First-principles data

When neutral interstitial lithium in GeS₂O₈ (No. 12) (supercell of 33 atoms) is calculated with r2SCAN+D3(BJ), the displacement d_max of the most displaced host atom is 0.303 Å.